compound; system; functional; remark; result
pristine Ta(110); ordered monolayer of the amine C12H27N (R-NH2 → RNH2*, R = dodecyl); BEEF-vdW on rev-vdW-DF2 geometries; this kind of calculation missed its lab check; energetically most favorable coverage on a per-molecule basis (out of 3.72, 4.35 and 5.21) 4.35 molecules/nm²
bare rutile GeO2(110); ordered monolayer of the sulfonic acid C12H26O3S (R-SO3H → RSO3* + H*, R = dodecyl, H* on a surface anion); optB88-vdW on rev-vdW-DF2 geometries; "this kind of calculation missed its lab check; sensitive to the slab's thickness; at one density or more, not every molecule is bonded to the surface"; energetically most favorable coverage on a per-molecule basis (out of 2.8, 3.74 and 4.2) 2.80 molecules/nm²
pristine Al(111); ordered monolayer of the carboxylic acid C11H5F17O2 (R-COOH → RCOO* + ½ H2, R = 1H,1H,2H,2H-perfluorodecyl); r2SCAN+rVV10 on rev-vdW-DF2 geometries; this kind of calculation missed its lab check; energetically most favorable coverage on a per-molecule basis (out of 2.42, 2.9 and 3.63) 3.63 molecules/nm²
bare (111)-oriented Cu2O surface; ordered monolayer of the carboxylic acid C12H25NO2 (R-COOH → RCOO* + H*, R = 11-aminoundecyl, H* on a surface anion); BEEF-vdW on rev-vdW-DF2 geometries; "this kind of calculation missed its lab check; a non-stoichiometric surface may be more stable; at one density or more, not every molecule is bonded to the surface; at one density or more, protons moved, so the layer isn't quite the equation's product; at one density or more, includes a rearrangement of the surface"; surface coverage giving the lowest energy per molecule, out of 3.23 and 4.84 3.23 molecules/nm²
bare tetragonal SrTiO3(001), TiO2-ended; ordered monolayer of the thiol C10H5F17S (R-SH → RS* + H*, R = 1H,1H,2H,2H-perfluorodecyl, H* on a surface anion); r2SCAN+rVV10 on rev-vdW-DF2 geometries; this kind of calculation missed its lab check; energetically most favorable coverage on a per-molecule basis (out of 1.65, 2.2 and 3.3) 1.65 molecules/nm²
pristine Ru(0001); ordered monolayer of the phosphonic acid C18H39O3P (R-PO(OH)2 → RPO3* + H2, R = octadecyl); rev-vdW-DF2; this kind of calculation missed its lab check; energetically most favorable coverage on a per-molecule basis (out of 3.17, 3.97 and 4.54) 4.54 molecules/nm²
pristine Cu(100); ordered monolayer of the amine C10H6F17N (R-NH2 → RNH2*, R = 1H,1H,2H,2H-perfluorodecyl); rev-vdW-DF2; this kind of calculation missed its lab check; energetically most favorable coverage on a per-molecule basis (out of 2.25, 2.63 and 3.16) 2.25 molecules/nm²
α-Al2O3 (surface orientation (0001), no adsorbates); ordered monolayer of the phosphonic acid C6H2F5O3P (R-PO(OH)2 → RPO3H* + H*, R = pentafluorophenyl, H* on a surface anion); r2SCAN+rVV10 on rev-vdW-DF2 geometries; "this kind of calculation missed its lab check; at one density or more, protons moved, so the layer isn't quite the equation's product; at one density or more, includes a rearrangement of the surface"; energetically most favorable coverage on a per-molecule basis (out of 2.04, 2.56 and 3.41) 2.56 molecules/nm²
bare (110)-oriented RuAl surface; ordered monolayer of the amine C18H39N (R-NH2 → RNH2*, R = octadecyl); rev-vdW-DF2; "this kind of calculation missed its lab check; r2SCAN+rVV10's magnetism here may be an artefact"; energetically most favorable coverage on a per-molecule basis (out of 3.19, 3.99 and 5.32) 3.19 molecules/nm²
pristine Ag(111); ordered monolayer of the phosphonic acid C8H19O3P (R-PO(OH)2 → RPO3* + H2, R = octyl); rev-vdW-DF2; this kind of calculation missed its lab check; energetically most favorable coverage on a per-molecule basis (out of 3.47, 3.97 and 4.63) 3.47 molecules/nm²
pristine Ir(111); ordered monolayer of the carboxylic acid C12H25NO2 (R-COOH → RCOO* + ½ H2, R = 11-aminoundecyl); rev-vdW-DF2; this kind of calculation missed its lab check; energetically most favorable coverage on a per-molecule basis (out of 3.93, 4.49 and 5.24) 4.49 molecules/nm²
bare (10-10)-oriented GaN surface; ordered monolayer of the phosphonic acid C7H9O3P (R-PO(OH)2 → RPO3H* + H*, R = benzyl, H* on a surface anion); rev-vdW-DF2; "this kind of calculation missed its lab check; at one density or more, protons moved, so the layer isn't quite the equation's product"; energetically most favorable coverage on a per-molecule basis (out of 2.43, 3.04 and 4.06) 2.43 molecules/nm²
bare Re(0001); ordered monolayer of the carboxylic acid C11H5F17O2 (R-COOH → RCOO* + ½ H2, R = 1H,1H,2H,2H-perfluorodecyl); rev-vdW-DF2; this kind of calculation missed its lab check; energetically most favorable coverage on a per-molecule basis (out of 2.54, 3.05 and 3.81) 3.05 molecules/nm²
H-passivated Si(110) surface with one H per top-layer Si; ordered monolayer of the alkyne C6H10 (Si-H* + R-C≡CH → Si-CH=CHR*, R = butyl); BEEF-vdW on rev-vdW-DF2 geometries; this kind of calculation missed its lab check; surface coverage giving the lowest energy per molecule, out of 3.19 and 4.79 3.19 molecules/nm²
bare rutile SnO2(110); ordered monolayer of the carboxylic acid C13H26O2 (R-COOH → RCOO* + H*, R = dodecyl, H* on a surface anion); rev-vdW-DF2; "this kind of calculation missed its lab check; sensitive to the slab's thickness; at one density or more, not every molecule is bonded to the surface; at one density or more, protons moved, so the layer isn't quite the equation's product"; energetically most favorable coverage on a per-molecule basis (out of 2.33, 3.11 and 4.66) 2.33 molecules/nm²
pristine Au(111); ordered monolayer of the alkyne C12H5F17 (R-C≡CH → RCC* + ½ H2, R = 1H,1H,2H,2H-perfluorodecyl); rev-vdW-DF2; "this kind of calculation missed its lab check; without the herringbone reconstruction"; energetically most favorable coverage on a per-molecule basis (out of 2.29, 2.75 and 3.43) 3.43 molecules/nm²
clean monoclinic ZrO2(-111); ordered monolayer of the thiol C12H23F3S (R-SH → RS* + H*, R = 12,12,12-trifluorododecyl, H* on a surface anion); optB88-vdW on rev-vdW-DF2 geometries; "this kind of calculation missed its lab check; at one density or more, protons moved, so the layer isn't quite the equation's product"; surface coverage giving the lowest energy per molecule, out of 2.25 and 4.51 2.25 molecules/nm²
clean TiO2 anatase (101); ordered monolayer of the thiol C6H5F9S (R-SH → RS* + H*, R = 1H,1H,2H,2H-perfluorohexyl, H* on a surface anion); rev-vdW-DF2; "this kind of calculation missed its lab check; at one density or more, protons moved, so the layer isn't quite the equation's product"; energetically most favorable coverage on a per-molecule basis (out of 2.07, 2.58 and 3.45) 2.58 molecules/nm²
pristine Co(0001); ordered monolayer of the thiol C11H25NS (R-SH → RS* + ½ H2, R = 11-aminoundecyl); r2SCAN+rVV10 on rev-vdW-DF2 geometries; this kind of calculation missed its lab check; energetically most favorable coverage on a per-molecule basis (out of 3.81, 4.76 and 5.44) 5.44 molecules/nm²